Simulation summary

- Ga2 Ta1 Ti4 V1 (I4/mmm): PBEsol density of states within about 0.2 eV of the Fermi level 1.241 states/eV per atom, spin polarisation near the Fermi level -8.97 %, shear modulus (Hill average) 48.42 GPa, Young's modulus (Hill average) 130.3 GPa, elastic constant C11 219.9 GPa, elastic constant C12 72.41 GPa